First-principles data

silicon dangling bond with three oxygen back bonds near the interface between SiO₂ and Si(111) (model 2), 1.2 Å into the amorphous SiO2 from interface 1, total charge 0, reaction: Si• + H2 → Si-H + H | RPBE (remark: one path at one site in one model; the same calculation in HSE06 missed its lab check) | energy of the initial state relative to the neutral dangling bond alone and H2 in the gas 0.18 eV | energy of the transition state relative to the neutral dangling bond alone and H2 in the gas 0.72 eV | energy of the final state relative to the neutral dangling bond alone and H2 in the gas 0.67 eV | reaction energy from separated reactants to separated products 0.55 eV
Ge(110) with one H on every top Ge atom after H→Cl exchange of 6.6 per nm², reaction H(surface) + 1/2 Cl2(g) → Cl(surface) + 1/2 H2(g), 1.36 nm² cell | HSE06//r²SCAN+rVV10 (remark: r2SCAN+rVV10 missed its lab check on metals) | mean reaction energy (from zero up to this coverage) -1.32 eV
α-cristobalite SiO₂(101) at a hydroxyl coverage of 4.9 nm⁻² (one OH per silanol Si), reaction Al-O-H* + Sn(NMe2)4 → Al-O-Sn(NMe2)3* + HNMe2 (next cycle's ligand exchange; following O-H* + AlMe3 → O-AlMe2* + CH4 and then O-AlMe2* + H2O → O-AlMe(OH)* + CH4 and then O-AlMe(OH)* + H2O → O-Al(OH)2* + CH4; the grafted Al is bonded to one O and one OH of the surface), 1.63 nm² cell | r²SCAN+rVV10 (remark: the starting surface has a lower form) | H-N distance at the transition state (a bond that the reaction forms) 1.34 Å | Sn-O distance at the transition state (a bond that the reaction forms) 2.30 Å | O-H distance at the transition state (a bond that the reaction breaks) 1.19 Å | Sn-N distance at the transition state (a bond that the reaction breaks) 2.15 Å | lower bound on the transition state's imaginary frequency 914 cm-1
Ga atom dissolved interstitially in amorphous LaAlO₃, charge +1, mean over cells' lowest sites | DFT-r2SCAN (remark: a learned potential made the glass) | Bader charge of Ga 0.75 e | net spin moment 0.0 μB